Calculated properties

Formula & Symmetry & System & Theory & Remark & Result \\
\hline
GeSiN2O & Cm & - & DFT-PBE & - & volume 13.1 Å³ per atom \\
ordered HgSe0.5Te0.5 & P-4m2 & - & DFT-PBE & - & lowest optical phonon at the zone centre (negative if imaginary) 16.12 cm⁻¹ \\
Cd2Ni3Co3N2 & P-4m2 & - & DFT-PBEsol & - & density of states within about 0.2 eV of the Fermi level 0.853 states/eV per atom; spin polarisation near the Fermi level -52.09 %; largest spin moment on one atom 1.031 μB; energy relative to the Pmmm order 6.287 meV/atom \\
ordered PdGe0.25Si0.75 & Pm & (001) biaxial strain, ε_∥ = +3.6%, ε_⊥ = 0 & LAK & - & density of states within about 0.2 eV of the Fermi level 0.230 states/eV per atom \\
In & I4/mmm & at 4 GPa & PBE+D4 & doubtful: it relaxed to a cell whose proportions differ from the given one's by over 8% & resistivity times mean free path, ρλ (in the basal plane) 6.876 10⁻¹⁶ Ω m²; resistivity times mean free path, ρλ (along c) 6.280 10⁻¹⁶ Ω m² \\
Al3ScO6 & P-3m1 & 12 GPa & DFT-PBE & without LO-TO splitting & highest zone-center phonon frequency 795 cm⁻¹ \\
SnSi2CGe2 & P3m1 & - & PET-OMat-S (machine-learned potential) & - & shear modulus (Hill average) 32.30 GPa; Young's modulus (Hill average) 84.70 GPa; elastic constant C11 110.2 GPa; elastic constant C12 48.15 GPa; elastic constant C13 56.55 GPa; elastic constant C33 135.6 GPa \\
c-BN & - & 1.5 GPa & MS2 & - & mean electron effective mass 0.37 electron masses \\
Cu7NaO4 & C2/m & - & DFT-PBE & - & density 5.174 g/cm³; mean distance to the nearest neighbour 1.890 Å; lattice constant a 6.351 Å; lattice constant b 6.062 Å; lattice constant c 8.898 Å \\
NiCo2Si6 & P-3m1 & biaxially strained by +2.4% in the (11-20) plane & DFT-PBE & doubtful & energy relative to the unstrained cell 13.57 meV/atom \\
RuZrBa2O6 & P4/mmm & - & SevenNet-0 (machine-learned potential) & without LO-TO splitting & highest zone-center phonon frequency 621 cm⁻¹ \\
ZnBaF4 & Cmc21 & -0.5% [100] uniaxial strain & HSE06@PBE & - & computed band gap 7.13 eV \\